Computed values

Crystal & Space group & Functional & Calculated band gap [eV] \\
\hline
Zn₂Pt₄La & I4/mmm, tetragonal & HSE & 0.00 \\
CaC2-type barium peroxide & - & HSE & 3.80 \\
In₃MgBa & I4̄m2, tetragonal & HISS & 0.00 \\
Au₄Nb & C2/m, monoclinic & PBEsol+DMFT & 0.00 \\